{"compound": "BaLaBiCl8", "space_group": "C2", "system": "+2% [010] uniaxial strain", "method": "HSE06@PBE", "computed minimum direct band gap [eV]": 4.429}